DFT (LDA) predicts that cubic perovskite barium lead oxide (remark: doubtful: it includes the strain energy of another functional's geometry) has an energy relative to the Imma structure of 31.11 meV/atom. PBE+D3(BJ) predicts that HfZrSnS6 in P3m1 has a volume of 21.9 Å³ per atom. TPSS gives wurtzite indium monoantimonide in P6₃mc (under biaxial strain of +2% in the (0001) plane, other dimensions fixed) an energy relative to the unstrained cell of 7.355 meV/atom and a mean in-plane stress, positive in tension of 1.702 GPa. PBE+D3(BJ) predicts that SbTaF₈ in Cmmm has a lattice constant a of 5.629 Å, a lattice constant b of 7.268 Å, a lattice constant c of 7.166 Å, a density of 5.151 g/cm³ and a mean distance to the nearest neighbour of 1.965 Å.